Task: estimate the PBEsol result for Ba2In5Al3 (space group P-4m2) (P = 2 GPa).
Answer: density of states N(E) averaged over approximately E_F ± 0.2 eV 0.258 states/eV per atom

Q: What does HSE06 give for CoPt5Zn4 (space group P4/mmm)?
A: The density of states N(E) averaged over approximately E_F ± 0.2 eV is 0.214 states/eV per atom, the electron spin polarization in an energy window around E_F is -4.91 % and the highest spin moment of any atom is 2.459 μB.

Q: What does OFR2 give for CdSnSSe (space group Pmm2) (P = 8 GPa)?
A: The density of states N(E) averaged over approximately E_F ± 0.2 eV is 0.218 states/eV per atom.

Task: estimate the PBEsol result for Ti2CrRuN4 (space group P3m1).
Answer: density of states N(E) averaged over approximately E_F ± 0.2 eV 0.606 states/eV per atom

Q: What does LDA give for TiNb3C4 (space group Pmm2)?
A: The density of states N(E) averaged over approximately E_F ± 0.2 eV is 0.469 states/eV per atom.

Task: estimate the PBEsol result for Ag3Ga2 (space group P-3m1).
Answer: density of states N(E) averaged over approximately E_F ± 0.2 eV 0.274 states/eV per atom

Q: What does r2SCAN give for Fe3Al2 (space group Fdd2) ((010) biaxial strain, ε = -1.6%) (remark: doubtful: the average over energy may be far from the value at the Fermi level itself, and can even change the other way)?
A: The density of states N(E) averaged over approximately E_F ± 0.2 eV is 0.527 states/eV per atom.

Task: estimate the HSE06 result for MgZn2Bi2 (space group P-3m1).
Answer: density of states N(E) averaged over approximately E_F ± 0.2 eV 0.158 states/eV per atom

Q: What does PBEsol give for ScWFe (space group Imma)?
A: The density of states N(E) averaged over approximately E_F ± 0.2 eV is 0.819 states/eV per atom, the electron spin polarization in an energy window around E_F is -10.03 % and the highest spin moment of any atom is 0.740 μB.

Q: What does LDA give for MgPt2Al (space group P4/mmm)?
A: The density of states N(E) averaged over approximately E_F ± 0.2 eV is 0.302 states/eV per atom and the mean Fermi speed is 6.955 10⁵ m/s.

Q: What does TM give for HfNi4Cd (space group F-43m)?
A: The density of states N(E) averaged over approximately E_F ± 0.2 eV is 0.714 states/eV per atom.

Task: estimate the PBEsol result for FeAl5 (space group P-62m).
Answer: density of states N(E) averaged over approximately E_F ± 0.2 eV 0.529 states/eV per atom and electron spin polarization in an energy window around E_F 15.00 %